Simulation summary

r2SCAN run on SrB₂O₄ [P2₁/c] finished: static k value = 8.4
r2SCAN and r2SCAN+rVV10 run on As₂TeSe₂ [R3m] finished: static k value = 699.0
r2SCAN and PBEsol run on Gd₂O₂Te [I4/mmm] finished: static k value = 24.1
r2SCAN run on Ba2Y(BO3)2Cl [P21/m] finished: static k value = 11.2